Simulation summary

Hf solute at the (11-21)[1-100] symmetrical tilt grain boundary in hcp Ru, areal solute density 1/0.84 nm⁻² by PBEsol (remark: the same calculation in r2SCAN missed its lab check) => segregation energy from a substitutional site in bulk Ru (negative if bound) (most stable site) -0.52 eV